tetragonal Ta5Si3(110)/tetragonal TeO2(110) junction / r2SCAN+rVV10 / closest atomic contact across the interface 1.76 Å / interface dipole -0.23 eV
Cu(111)/CaF2(110) (fluorite type) / r2SCAN+rVV10 (remark: this method failed a lab check: a work of adhesion's change between two substrates) / work of separation 0.51 J/m² / work of adhesion W_ad (at most 2γ_metal) 0.51 J/m² / contact angle θ 136 degrees; vs experiment: Cu on CaF2: work of adhesion 0.3 J/m² (1593 K, liquid metal, in helium, contact angle)